Calculated properties

r²SCAN with HSE06's shift run on a-Se-Si-As (11 at.% Si and 6 at.% As, balance Se) (remark: a learned potential made the glass; this method failed a lab check: Tauc gap, between like materials) finished: calculated Tauc optical gap = 1.81 eV
r²SCAN with HSE06's shift run on amorphous hafnium yttrium zirconium oxide (Hf0.71Y0.18Zr0.11O1.91) (remark: a learned potential made the glass) finished: calculated Tauc optical gap = 5.37 eV, refractive index at a wavelength of 633 nm = 2.107
r²SCAN with HSE06's shift run on a-As-Te-Sb (43 at.% Te and 7 at.% Sb, balance As) (remark: a learned potential made the glass; this method failed a lab check: Tauc gap, between like materials) finished: calculated Tauc optical gap = 0.547 eV
r²SCAN with HSE06's shift run on amorphous Ge15Te51Se34 (remark: a learned potential made the glass; this method failed a lab check: Tauc gap, between like materials) finished: calculated Tauc optical gap = 0.870 eV
r²SCAN with HSE06's shift run on a-SiBON (32.5 at.% Si, 8.1 at.% B, 23.8 at.% O and 35.6 at.% N) (remark: a learned potential made the glass) finished: calculated Tauc optical gap = 4.64 eV, refractive index at a wavelength of 633 nm = 1.793
r²SCAN with HSE06's shift run on amorphous As13Se56S31 (remark: a learned potential made the glass; this method failed a lab check: Tauc gap, between like materials) finished: calculated Tauc optical gap = 1.76 eV
r²SCAN with HSE06's shift run on amorphous silicon boron yttrium zirconium oxide (Si0.53B0.19Y0.18Zr0.1O1.815) (remark: a learned potential made the glass) finished: calculated Tauc optical gap = 6.12 eV, refractive index at a wavelength of 633 nm = 1.642
r²SCAN with HSE06's shift run on amorphous Ta50Ti38Zr12 oxide (remark: a learned potential made the glass) finished: calculated Tauc optical gap = 4.36 eV, refractive index at a wavelength of 633 nm = 2.211
r²SCAN with HSE06's shift run on amorphous Al50Si50 oxynitride with 12% N (remark: a learned potential made the glass) finished: calculated Tauc optical gap = 5.82 eV, refractive index at a wavelength of 633 nm = 1.649
r²SCAN with HSE06's shift run on amorphous Sn11Se45Te44 (remark: a learned potential made the glass; this method failed a lab check: Tauc gap, between like materials) finished: calculated Tauc optical gap = 0.810 eV
r²SCAN with HSE06's shift run on amorphous titanium bismuth lanthanum oxide (Ti0.69Bi0.26La0.05O1.845) (remark: a learned potential made the glass) finished: calculated Tauc optical gap = 3.69 eV, refractive index at a wavelength of 633 nm = 2.384
r²SCAN with HSE06's shift run on a-SiMgON (33.2 at.% Si, 2.9 at.% Mg, 53 at.% O and 10.9 at.% N) (remark: a learned potential made the glass) finished: calculated Tauc optical gap = 6.06 eV, refractive index at a wavelength of 633 nm = 1.578
r²SCAN with HSE06's shift run on a-LaZrON (20.5 at.% La, 20.5 at.% Zr, 33 at.% O and 25.9 at.% N) (remark: a learned potential made the glass) finished: calculated Tauc optical gap = 3.03 eV, refractive index at a wavelength of 633 nm = 2.431
r²SCAN with HSE06's shift run on amorphous titanium lead bismuth oxide (Ti0.5Pb0.35Bi0.15O1.575) (remark: a learned potential made the glass) finished: calculated Tauc optical gap = 3.56 eV, refractive index at a wavelength of 633 nm = 2.389
r²SCAN with HSE06's shift run on a-SiAlCaON (22.1 at.% Si, 14.9 at.% Al, 5.5 at.% Ca, 28.8 at.% O and 28.8 at.% N) (remark: a learned potential made the glass) finished: calculated Tauc optical gap = 5.03 eV, refractive index at a wavelength of 633 nm = 1.826
r²SCAN with HSE06's shift run on a-ZrLaON (26.1 at.% Zr, 11.2 at.% La, 50.2 at.% O and 12.5 at.% N) (remark: a learned potential made the glass) finished: calculated Tauc optical gap = 3.68 eV, refractive index at a wavelength of 633 nm = 2.300
r²SCAN with HSE06's shift run on a-Si-Li-O (cation ratio Si:Li = 83:17) (remark: a learned potential made the glass) finished: calculated Tauc optical gap = 7.18 eV, refractive index at a wavelength of 633 nm = 1.494
r²SCAN with HSE06's shift run on amorphous zirconium lead titanium oxide (Zr0.5Pb0.4Ti0.1O1.6) (remark: a learned potential made the glass) finished: calculated Tauc optical gap = 3.32 eV, refractive index at a wavelength of 633 nm = 2.344
r²SCAN with HSE06's shift run on amorphous lanthanum scandium hafnium oxide (La0.45Sc0.45Hf0.1O1.55) (remark: a learned potential made the glass) finished: calculated Tauc optical gap = 5.29 eV, refractive index at a wavelength of 633 nm = 2.091
r²SCAN with HSE06's shift run on amorphous lanthanum niobium hafnium oxide (La0.65Nb0.29Hf0.06O1.82) (remark: a learned potential made the glass) finished: calculated Tauc optical gap = 4.67 eV, refractive index at a wavelength of 633 nm = 2.102
r²SCAN with HSE06's shift run on a-Ge-Te-Sb-Sn (30 at.% Te, 15 at.% Sb and 5 at.% Sn, balance Ge) (remark: a learned potential made the glass; this method failed a lab check: Tauc gap, between like materials) finished: calculated Tauc optical gap = 0.227 eV
r²SCAN with HSE06's shift run on a-BSiAlON (28.1 at.% B, 8.3 at.% Si, 7.5 at.% Al, 28 at.% O and 28 at.% N) (remark: a learned potential made the glass) finished: calculated Tauc optical gap = 4.76 eV, refractive index at a wavelength of 633 nm = 1.738
r²SCAN with HSE06's shift run on amorphous lanthanum hafnium lead oxide (La0.5Hf0.45Pb0.05O1.7) (remark: a learned potential made the glass) finished: calculated Tauc optical gap = 4.60 eV, refractive index at a wavelength of 633 nm = 2.091
r²SCAN with HSE06's shift run on amorphous hafnium niobium tantalum oxide (Hf0.5Nb0.37Ta0.13O2.25) (remark: a learned potential made the glass) finished: calculated Tauc optical gap = 4.44 eV, refractive index at a wavelength of 633 nm = 2.111
r²SCAN with HSE06's shift run on a-SiBON (32.5 at.% Si, 9.2 at.% B, 17.5 at.% O and 40.8 at.% N) (remark: a learned potential made the glass) finished: calculated Tauc optical gap = 4.65 eV, refractive index at a wavelength of 633 nm = 1.882
r²SCAN with HSE06's shift run on a-Si-B-O (cation ratio Si:B = 83:17) (remark: a learned potential made the glass) finished: calculated Tauc optical gap = 8.33 eV, refractive index at a wavelength of 633 nm = 1.472
r²SCAN with HSE06's shift run on amorphous Ti90Pb10 oxide (remark: a learned potential made the glass) finished: calculated Tauc optical gap = 3.92 eV, refractive index at a wavelength of 633 nm = 2.432
r²SCAN with HSE06's shift run on a-Te-As-Ge-Sn (30 at.% As, 20 at.% Ge and 15 at.% Sn, balance Te) (remark: a learned potential made the glass; this method failed a lab check: Tauc gap, between like materials) finished: calculated Tauc optical gap = 0.435 eV
r²SCAN with HSE06's shift run on a-Te-S-Se-Ge (25 at.% S, 25 at.% Se and 20 at.% Ge, balance Te) (remark: a learned potential made the glass; this method failed a lab check: Tauc gap, between like materials) finished: calculated Tauc optical gap = 1.12 eV
r²SCAN with HSE06's shift run on amorphous Ta50Bi25Nb25 oxide (remark: a learned potential made the glass) finished: calculated Tauc optical gap = 4.14 eV, refractive index at a wavelength of 633 nm = 2.175
r²SCAN with HSE06's shift run on a-Te-Ge-Si (33 at.% Ge and 17 at.% Si, balance Te) (remark: a learned potential made the glass; this method failed a lab check: Tauc gap, between like materials) finished: calculated Tauc optical gap = 0.671 eV
r²SCAN with HSE06's shift run on amorphous Ge11Si6S44Te39 (remark: a learned potential made the glass; this method failed a lab check: Tauc gap, between like materials) finished: calculated Tauc optical gap = 0.971 eV